First-principles data

Calculations on C6H6INO (P21) (at 1.5 GPa) with HSE06+D3 yield a volume per atom of 10.6 Å³/atom.
With PET-OMAD-S (machine-learned potential), we obtain for PtSSe (I212121) a volume per atom of 19.1 Å³/atom.
With r²SCAN, we obtain for La2Zn2Cu (C2/m) a volume per atom of 23.2 Å³/atom.
Calculations on Hf4Ta4MnFe7 (P-43m) with SevenNet-l3i5 (machine-learned potential) yield a volume per atom of 14.8 Å³/atom.